r2SCAN+rVV10 gives the band of the O-H stretch of hydrogen-bonded OH bonded to two Hf (2 modes per cell) at the reacting site before the step O-H* + Hf(OMe)4 → O-Hf(OMe)3* + MeOH on hydroxylated monoclinic HfO2(-111), with 2.3 terminal OH and 2.3 bridging OH per nm² (1.3 nm² cell) (remark: not checked against measurements) a surface-normal component of the infrared intensity per cell of 75 km/mol.
rev-vdW-DF2 predicts that the band of the antisymmetric stretch of H bonded to two Si (one mode per cell) at the reacting site after the step SiH2Cl* → SiH* + HCl(g) (at two bonded surface atoms (Ge-SiH2Cl and Ge-H)) on otherwise H-covered Si(110) (1.3 nm² cell) (remark: not checked against measurements; the product may have lower forms) has a surface-normal component of the infrared intensity per cell of 62 km/mol.
rev-vdW-DF2 predicts that the band of the rock of GeH3 bonded to Ge (2 modes per cell) at the reacting site before the step GeH3* → GeH* + H2(g) (at the two atoms of one dimer (Ge-GeH3 and Ge-H)) on Ge(001)-(2×1):H surface (termination intact outside the sites involved) (cell area 2.6 nm²) (remark: not checked against measurements) has a surface-normal component of the infrared intensity per cell of 0.8 km/mol.
r2SCAN+rVV10 predicts that the band of the antisymmetric Mo-F stretch of F bonded to Mo (mixed with the wag of NH2 bonded to Si; motion of the slab's own bonds; 5 modes per cell) at the reacting site before the step N-MoF5* + N2H4 → N-MoF4(NHNH2)* + HF (earlier: MoF6 binds at N-H and loses F as HF; one surface proton had also moved) on NH2/NH-terminated β-Si3N4(0001) (6.0 NH2 nm⁻², 6.0 NH nm⁻²) (cell area 1.5 nm²) (remark: not checked against measurements; less sure, as it couples to atoms that were held) has a surface-normal component of the infrared intensity per cell of 70 km/mol.
PBEsol gives the band of the Si-O stretch of OH bonded to Si (mixed with the motion of the slab's own bonds; the lower in wavenumber of 2 such; one mode per cell) at the reacting site before the step O-Hf(C5H5)(NMe2)2* → O-HfH(C5H5)(NMe2)* + MeN=CH2 (earlier: HfCp(NMe2)3 binds at O-H and loses NMe2 as HNMe2) on α-cristobalite SiO2(101) with 4.9 single silanols per nm² (1.6 nm² cell) (remark: not checked against measurements; rough, from few k-points) an IIR per cell (in-plane, x + y) of 150 km/mol.
PBEsol predicts that the band of the N-H stretch of NH bonded to three Al (one mode per cell) at the reacting site after the step N2H4(g) → N2H3* + H* (at two bonded surface atoms (bare Al and bare N)) on clean AlN(10-10) (cell area 1.2 nm²) (remark: not checked against measurements; the product may have lower forms; rough, from few k-points) has an IIR per cell (in-plane, x + y) of 5.4 km/mol.
r2SCAN+rVV10 predicts that the band of the bend of OH bonded to two Al (the 3rd highest in wavenumber of 3 such; one mode per cell) at the reacting site after the step O-H* + Hf(OMe)4 → O-Hf(OMe)3* + MeOH on α-Al2O3(0001) (hydroxylated, bridging OH: 15.3 nm⁻²) (cell area 1.4 nm²) (remark: not checked against measurements; the product may have lower forms) has a surface-normal component of the infrared intensity per cell of 69 km/mol.
PBEsol predicts that the band of the Si-H stretch of SiH bonded to two C and Si (one mode per cell) at the reacting site before the step C2H2(g) → C2H2* (at the two atoms of one dimer (bare Si and bare Si)) on otherwise H-covered 3C-SiC(001)-2×1 (cell area 1.5 nm²) (remark: not checked against measurements; rough, from few k-points) has an IIR per cell (in-plane, x + y) of 48 km/mol.
PBEsol predicts that the band of the O-H stretch of hydrogen-bonded OH bonded to three Zn (4 modes per cell) on hydroxylated (10-10) surface of wurtzite ZnO (3.0 terminal OH/nm², 3.0 bridging OH/nm², 3.0 H2O/nm²) (cell area 1.3 nm²) (remark: not checked against measurements; rough, from few k-points) has an IIR per cell (in-plane, x + y) of 5900 km/mol.
r2SCAN+rVV10 predicts that the band of the antisymmetric deformation of CH3 bonded to Ru and Si (mixed with the antisymmetric deformation of CH3 bonded to Si; the higher in wavenumber of 2 such; 2 modes per cell) at the reacting site before the step Cl* + SiMe3* → SiMe3Cl (earlier: SiMe3Cl dissociates at its bond to Cl) on uncovered (0001) face of ruthenium (cell area 1.0 nm²) (remark: not checked against measurements) has a surface-normal component of the infrared intensity per cell of 0.2 km/mol.